- amorphous InGaZnO4 of low density (5.53 g/cm³), O atom (bonded to 1 In and 2 Ga; to 2 Ga and 1 Zn without the defect; 3.45 Å from the defect) at interstitial H (charge -1; as a hydroxyl; nearest metals Ga at 2.2 Å, Zn at 2.4 Å, In at 2.7 Å, Ga at 2.8 Å and Zn at 2.9 Å): HSE06 on r²SCAN geometries (remark: such values missed their lab check; a learned potential made the glass; metals trap two of the electrons, and in HSE06 such forms are almost never as stable as charge +1; includes a lasting rearrangement of the glass; the sign means little, as η is near 1) quadrupole coupling C_Q of ¹⁷O 5.47 MHz